DFT results

Q: What does HSEsol give for tetragonal MgZnO<sub>2</sub> (0 0 1) in I4<sub>1</sub>/amd (10.6 Å thick film)?
A: The theoretical energy gap is 2.95 eV.
In the lab, Mg0.5Zn0.5O (alloy) shows a band gap of 4.5 eV (film, metastable solid solution).

Task: estimate the r²SCAN+rVV10 result for ZrNbMn2 in Fm-3m.
Answer: mean density of states in a window of roughly ±0.4 eV centred on E<sub>F</sub> 0.719 states/eV per atom, spin polarisation in the vicinity of the Fermi level -49.57 % and largest on-site spin moment 0.624 Bohr magnetons

Task: estimate the vdW-DF-cx result for a neutral Ga vacancy (site 1 of 2) in In2GaN3 in R3 (24-atom cell).
Answer: total spin moment m<sub>s</sub> of the cell 3 Bohr magnetons and largest on-site spin moment 0.774 Bohr magnetons

Task: estimate the rev-vdW-DF2 result for the neutral Zr vacancy (site 1 of 3) in orthorhombic Zr<sub>5</sub>Ru<sub>6</sub>Al in Immm (24-atom host supercell, chemical potentials taken from the elemental phases) (remark: doubtful: it includes the strain energy of another functional's geometry).
Answer: defect formation energy 4.78 eV

Task: estimate the r2SCAN meta-GGA result for tetragonal Ta<sub>2</sub>CrWN<sub>2</sub> in P4mm.
Answer: speed of sound (shear waves, polycrystal) 3.605 km/s and θ<sub>D</sub> from the mean sound velocity 525.3 K

Task: estimate the optB88-vdW result for hexagonal Ca<sub>6</sub>PdBi<sub>2</sub> (10-10) in P-62m (7.2 Å thick film).
Answer: mean density of states in a window of roughly ±0.2 eV centred on E<sub>F</sub> 0.550 states/eV per atom

Q: What does rev-vdW-DF2 give for the (101) surface of Y4AgZn in P4/mmm (10.2 Å film) (remark: doubtful: it includes the strain energy of another functional's geometry)?
A: The E<sub>surf</sub> is 1.34 J m⁻².

Q: What does DFT (PBEsol) give for orthorhombic BaS<sub>3</sub> in Aea2?
A: The bulk modulus is 30 GPa.

Q: What does r²SCAN+SOC give for Hg substituting for Cu in stannite-type Cu<sub>2</sub>CdGeTe<sub>4</sub> (1/8 substitution) (remark: doubtful: it includes the strain energy of another functional's geometry)?
A: The substitution energy is 0.48 eV.

Q: What does r²SCAN+D3(BJ)+SOC give for Lu substituting for Y in cubic SrYIr<sub>4</sub> in F-43m (1/4 substitution)?
A: The mean density of states in a window of roughly ±0.4 eV centred on E<sub>F</sub> is 0.764 states/eV per atom.

Task: estimate the HSE06 hybrid DFT result for a (110) film of Fe5CoNi4 (about 8 Å thick ({310} on the underlying tetragonal axes), with Pd for the outermost Fe) (remark: doubtful: the cells may be in different spin or electronic states, so their differences needn't come from the stated change).
Answer: mean density of states in a window of roughly ±0.2 eV centred on E<sub>F</sub> 0.338 states/eV per atom and spin polarisation in the vicinity of the Fermi level -33.33 %

Task: estimate the DFT (PBEsol) result for Ni substituting for Cu in Sr2Pt4CuAl3 in P-4m2 (1 in 4).
Answer: mean density of states in a window of roughly ±0.4 eV centred on E<sub>F</sub> 0.485 states/eV per atom

Q: What does DFT (PBEsol) give for monoclinic Fe<sub>2</sub>Ir<sub>5</sub>Ni<sub>2</sub> (1 1 0) in C2/m (10.6 Å thick film) (remark: not the ground state)?
A: The magnetic moment per atom is 0.64 Bohr magnetons per atom.

Q: What does TM give for orthorhombic Ca<sub>2</sub>PN<sub>3</sub> (0 0 1) in Cmce (11.2 Å thick film)?
A: The ionization potential (IP) is 4.07 eV.

Task: estimate the SevenNet-l3i5 (machine-learned potential) result for the (110) surface of Y5Bi4Se in I4/m (20.6 Å film).
Answer: E<sub>surf</sub> 0.69 J m⁻²

Q: What does HSE06 hybrid DFT give for orthorhombic FeCoSi (0 1 0) in Pnma (5.6 Å thick film)?
A: The magnetic moment per atom is 1.44 Bohr magnetons per atom.

Q: What does DFT (PBEsol) give for a neutral Zr-on-Ag antisite (site 1 of 2) in monoclinic K<sub>2</sub>Ag<sub>2</sub>ZrS<sub>4</sub> in C2 (36-atom host supercell, chemical potentials taken from the elemental phases)?
A: The defect formation energy is -0.04 eV.

Task: estimate the r2SCAN meta-GGA result for tetragonal CaWO<sub>4</sub> (1 0 1) in I4<sub>1</sub>/a (14.2 Å thick film) (remark: doubtful: the cell isn't fully relaxed).
Answer: E<sub>vac</sub> − E<sub>CBM</sub> 1.71 eV

Q: What does N12-SX give for hexagonal CsRbY<sub>2</sub>Se<sub>4</sub> (11-20) in P-6m2 (8.4 Å thick film)?
A: The ionization potential (IP) is 4.69 eV.

Q: What does HSE06 hybrid DFT give for monoclinic Mn<sub>2</sub>Fe<sub>3</sub>Ni<sub>2</sub> (1 0 0) in C2/m (9.9 Å thick film) (remark: not the ground state)?
A: The magnetic moment per atom is 2.54 Bohr magnetons per atom.

Task: estimate the DFT (PBEsol) result for orthorhombic EuZn<sub>2</sub> in Imma.
Answer: formation energy per atom -0.32 eV per atom

Task: estimate the r2SCAN meta-GGA result for the neutral Ga vacancy in tetragonal MnCoGa<sub>2</sub> in P4/mmm (simulation box of 32 atoms) (remark: doubtful).
Answer: mean density of states in a window of roughly ±0.4 eV centred on E<sub>F</sub> 0.601 states/eV per atom, spin polarisation in the vicinity of the Fermi level -11.52 %, total spin moment m<sub>s</sub> of the cell 21.73 Bohr magnetons and largest on-site spin moment 3.503 Bohr magnetons

Task: estimate the EAM (force field) result for rhombohedral TiAl<sub>2</sub>Cu<sub>2</sub> in R-3m (remark: doubtful: the cell and its end members may not have kept one structure).
Answer: ΔE<sub>mix</sub> vs. I4/m TiCu<sub>4</sub> and I4/m TiAl<sub>4</sub> -57.60 meV per atom

Q: What does HSEsol give for tetragonal Ca<sub>2</sub>PdH<sub>4</sub> (1 0 0) in I4/mmm (3.5 Å thick film)?
A: The theoretical energy gap is 1.79 eV.

Q: What does r2SCAN meta-GGA give for the neutral Se vacancy (site 4 of 4) in monoclinic NaCr<sub>5</sub>Se<sub>8</sub> in C2/m (28-atom host supercell, chemical potentials taken from the elemental phases)?
A: The defect formation energy is 2.24 eV.

Q: What does DFT (PBEsol) give for triclinic Sn<sub>3</sub>SbBi<sub>3</sub> in P-1?
A: The a-axis lattice constant is 6.971 Å, the unit-cell edge length b is 7.026 Å and the lattice constant c is 9.275 Å.

Task: estimate the DFT-LDA result for a neutral Sc vacancy (site 2 of 3) in Sc5AuAl4 in P4/mmm (40-atom cell).
Answer: mean density of states in a window of roughly ±0.4 eV centred on E<sub>F</sub> 0.695 states/eV per atom

Task: estimate the DFT (PBEsol) result for monoclinic Cd<sub>3</sub>Hg<sub>2</sub>S<sub>3</sub>Se<sub>2</sub> (1 0 0) in C2 (18.8 Å thick film).
Answer: E<sub>vac</sub> − E<sub>CBM</sub> 5.27 eV

Task: estimate the BEEF-vdW result for Mg2Cd3Se2Te3 in Cm (remark: doubtful).
Answer: orientationally averaged effective hole mass (harmonic average) 0.539 m₀

Task: estimate the r²SCAN+D3(BJ) result for tetragonal Al<sub>2</sub>PSb (1 1 0) in I-42d (8.2 Å thick film).
Answer: ionization potential (IP) 5.46 eV

Q: What does r²SCAN+rVV10 give for Cu substituting for Ni in cubic Rb<sub>2</sub>CdNiF<sub>6</sub> in Fm-3m (1/4 substitution) (remark: not the ground state; doubtful: the run may have ended in a false, metastable or unconverged electronic or spin state)?
A: The theoretical maximum bandgap in the neighbourhood of the Fermi energy is 2.138 eV and the theoretical gap between the highest occupied and lowest unoccupied levels is 0.000 eV.

Task: estimate the HSEsol result for tetragonal MnFe<sub>3</sub>CoNi (1 1 0) in P4mm (6.9 Å thick film).
Answer: magnetic moment per atom 2.57 Bohr magnetons per atom